Computed values

| Crystal | Space group | Case | Functional | Remark | Result |
|---|---|---|---|---|---|
| Rh2InGe | P21/c | - | r2SCAN+rVV10 | - | magnetization M 0.00 μ_B/atom |
| TiPd2Al3 | P4/mmm | (103) surface | DFT (r2SCAN) | - | workfunction 4.75 eV |
| MnFe5Al6 | Cmmm | - | r2SCAN+DMFT at 600 K with a fixed double counting | - | relative resistivity variation (assumed scattering rate 1/τ → 0.1/τ) 16 %; DMFT power factor in the paramagnetic state at 600 K 0.1 μW/(cm K²); electronic thermal conductivity κe in the paramagnetic state at 600 K from DMFT 13.7 W/mK |
| SiPN3 | Cc | - | DFT (r2SCAN) | - | formation enthalpy -0.81 eV atom⁻¹ |
| BaMg5Ga3 | Cmcm | - | DFT (r2SCAN) | - | K0 41 GPa |
| MgCd3S4 | I-42m | temperature: 300 | DFT (r2SCAN) | - | largest principal value of the r2SCAN BTE lattice thermal conductivity tensor at 300 K 8.45 W/mK; isotope-pure κph at T = 300 K, averaged over directions (BTE, r2SCAN) 8.55 W/mK; proportion of heat-carrying phonon scattering due to four-phonon interactions in an r2SCAN BTE calculation at 300 K 20.8 %; Λ at κ_cum/κL = 0.5 (r2SCAN phonon BTE, 300 K) 195.8 nm; κ_lat along the a axis at 300 K from the phonon Boltzmann equation in r2SCAN 8.45 W/mK; κL along b at 300 K (r2SCAN, phonon BTE) 8.45 W/mK |
| MgBeSn2P4 | I-4 | - | DD-r2SCANH with spin-orbit coupling | - | energy by which the lowest direct gap exceeds the band gap with the DD-r2SCANH functional 0.07 eV |
| AgGaSeS | I212121 | (110) surface | DFT (r2SCAN) | - | surface formation energy 0.40 J/m² |
| Zn3Mo2O9 | P21/m | - | DFT (r2SCAN) | without LO-TO splitting | maximum zone-center phonon frequency (no LO-TO splitting) 975 cm-1 |
| KZnAs | P-6m2 | - | r2SCAN+rVV10 | - | D_calc 3.84 g/cm3; decomposition energy (negative if stable) 10 meV/atom; E_coh 2.47 eV atom⁻¹ |
| KZn4P3 | R-3m | - | AMSET without the carriers' screening of phonons (r2SCAN's bands fitted to HSE06's, with spin-orbit coupling) | - | Fröhlich scattering fraction for electrons in the impurity-free crystal at 900 K 82 %; ratio of the maximum n-type power factor along the best axis to the worst-axis power factor at the same carrier concentration (AMSET, 900 K) 27.1; AMSET power factor at 900 K and optimal electron doping along the most favourable axis 39.8 μW/(cm K²); electron conductivity σn at 900 K (10¹⁹ electrons/cm³, AMSET) 20 S/cm; μn from AMSET at 900 K and 10¹⁹ electrons/cm³ 13 cm2/V·s |
| PtSiSb | Pbca | - | DFT (r2SCAN) | - | largest principal value of the r2SCAN BTE lattice thermal conductivity tensor at 300 K 19.88 W/mK |
| scheelite-type ScVO4 | I41/a | - | DFT (r2SCAN) | - | magnetization M 0.00 μ_B/atom |
| Ga3VO7 | R3m | - | harmonic phonons in HSE06 (as a correction to r2SCAN's) | - | first moment of the normalized HSE06 phonon DOS 402 cm-1; zero-point vibrational energy calculated with HSE06 74.7 meV/atom; lowest phonon frequency at cell-doubling wavevectors (HSE06, negative if imaginary) 64 cm-1; highest phonon wavenumber from the HSE06 hybrid functional 1074 cm-1; HSE06-calculated mean force constant of the oxygen sublattice 274 N/m; O-projected mean phonon frequency ⟨ω⟩ from HSE06 466 cm-1 |
| Ba2Cu2ThS5 | C2/m | - | r2SCAN+rVV10 | - | largest principal value of the r2SCAN BTE lattice thermal conductivity tensor at 300 K 3.00 W/mK |
| SrPt6As2 | Pa-3 | - | DFT (PBEsol) | - | formation enthalpy -0.47 eV atom⁻¹ |